reaction in which HCl cleaves the Ta–N bond of TaO(OH)2-NHTaO(OH)2, a model fragment of an oxidised tantalum nitride surface, in an aqueous medium, 3 further explicit waters, etchant at 1 mol/L, its parts already together; ωB97M-V/SMD//B3LYP-D4 (remark: this method missed its lab check; includes the metal's uptake of water; the metal may hold too few waters; forms with a further bridge, which can be much lower, were left out); Gibbs energy of the reactant complex relative to the separated reactants (25 °C) -124.7 kJ/mol; Gibbs energy of the product complex relative to the separated reactants (25 °C) -185.3 kJ/mol
the aqueous cleavage of the Si-C bond of Si(OH)3-C≡CH (a cluster model of a low-k film, as made or after a plasma) by acid hydrolysis with H3O⁺, 3 further explicit waters, etchant at 1 mol/L, associative path; ωB97M-V/C-PCM//B3LYP-D4 (remark: this method missed its lab check; probably too high, as the hydronium must stay beside the bond); Gibbs energy of the reactant complex relative to the separated reactants (25 °C) 30.4 kJ/mol; Gibbs energy of the first transition state relative to the separated reactants (Si-O forms, 25 °C) 86.7 kJ/mol; Gibbs energy of the intermediate relative to the separated reactants (adduct, 25 °C) 87.0 kJ/mol; Gibbs energy of the second transition state relative to the separated reactants (Si-C breaks and 3 H transfers, 25 °C) 155.5 kJ/mol; Gibbs energy of the product complex relative to the separated reactants (25 °C) -19.0 kJ/mol
Si–Si bond rupture in aqueous medium with F⁻ as the etching species (silicon represented by the cluster SiH2(OH)–SiH2SiH3), 3 further explicit waters, etchant at 1 mol/L, associative path; LC-ωPBE-D3(BJ)/SMD//B3LYP-D4 (remark: this method missed its lab check); Gibbs energy of the reactant complex relative to the separated reactants (25 °C) 22.7 kJ/mol; Gibbs energy of the first transition state relative to the separated reactants (Si-F forms, 25 °C) 56.0 kJ/mol; Gibbs energy of the first intermediate relative to the separated reactants (adduct, 25 °C) 39.9 kJ/mol; Gibbs energy of the second transition state relative to the separated reactants (Si-Si breaks, 25 °C) 71.3 kJ/mol; Gibbs energy of the second intermediate relative to the separated reactants (with the bond broken and a new group on the center, 25 °C) 60.3 kJ/mol; Gibbs energy of the third transition state relative to the separated reactants (H transfer, 25 °C) 56.3 kJ/mol
the aqueous cleavage of the Si-O bond of Si(NHSiH3)(OSiH3)(OH)-OSiH3 (a cluster model of silicon oxynitride) by HF2⁻, 3 further explicit waters, etchant at 1 mol/L, associative path; LC-ωPBE-D3(BJ)/SMD//B3LYP-D4 (remark: this method missed its lab check); Gibbs energy of the reactant complex relative to the separated reactants (25 °C) 21.1 kJ/mol; Gibbs energy of the first transition state relative to the separated reactants (Si-F forms, 25 °C) 50.0 kJ/mol; Gibbs energy of the first intermediate relative to the separated reactants (adduct, 25 °C) 39.4 kJ/mol; Gibbs energy of the second intermediate relative to the separated reactants (adduct, 25 °C) 37.6 kJ/mol; Gibbs energy of the third transition state relative to the separated reactants (Si-O breaks, 25 °C) 50.4 kJ/mol; Gibbs energy of the product complex relative to the separated reactants (25 °C) 22.3 kJ/mol